First-principles data

Crystal; System; Functional; Remark; Zn 2p XPS binding energy shift vs. the mean over Zn atoms in the defect-free film [eV]
low-density a-InGaZnO4 model with ρ = 5.24 g·cm⁻³; "Zn atom (neighbours O at 1.93, 1.94 and 1.99 Å; H at 1.72 Å; nearest metal Zn at 2.88 Å; 1.72 Å from the defect) at an O vacancy holding two H (charge 0; as two H on metals; the missing O was bonded to 2 In and 2 Zn; nearest metals Zn at 2.1 Å, In at 2.2 Å, Zn at 2.6 Å, In at 3.2 Å and Ga at 3.4 Å)"; r2SCAN ΔSCF; "not checked against measurements; a learned potential made the glass; includes a lasting rearrangement of the glass"; -0.12